r2SCAN molecular dynamics run on rearranged form of fluorinated wurtzite ZnO(10-10), with F, recoil ejection of F from the surface, outermost F held by 2 F-Zn bonds to the surface, knocked at 25° to the outward normal with a random open azimuth, 6.659 eV recoil, single trajectory, 1.34 nm² slab cell, 0 K finished: magnetic moment from the spin density inside the F's atomic spheres at a simulation time of 7.88 fs = 0.00 μB, magnetic moment from the spin density inside the F's atomic spheres at a simulation time of 15.56 fs = 0.00 μB, magnetic moment from the spin density inside the F's atomic spheres at a simulation time of 26.23 fs = 0.00 μB, magnetic moment from the spin density inside the F's atomic spheres at a simulation time of 39.03 fs = 0.35 μB, magnetic moment from the spin density inside the F's atomic spheres at a simulation time of 53.66 fs = 0.46 μB, magnetic moment from the spin density inside the F's atomic spheres at a simulation time of 71.94 fs = 0.54 μB